{"formula": "La4SiO8", "sg": "Pnma", "case": "interstitial Si", "xc": "r2SCAN with HSE06 band edges", "remark": "further charges may be stable", "E_ZPL (electron capture, initial charge +3) [eV]": 2.96}